Computed values

At the r2SCAN level, SnGa$_{8}$GeO$_{16}$ (P$\bar{1}$, #2) (-2% isotropic strain within the (010) plane) shows a longest distance from Sn to its first shell of neighbours of 2.068 Å and a strain normal to the (010) plane of 2.454 %.